Crystal & Symmetry & Functional & Formation energy from the elements [eV/atom] \\
\hline
B2CNdPt2 & I4/mmm, No. 139 & r2SCAN+rVV10 & -0.71 \\